DFT (PBE) predicts that LiCo2O4 (P2/m) (+1.5% uniaxial deformation along [010]) (remark: doubtful) has a density of states within about 0.2 eV of the Fermi energy of 0.660 states/eV per atom, an elastic strain energy of 4.859 meV atom⁻¹ and a near-EF spin polarization of -87.05 %.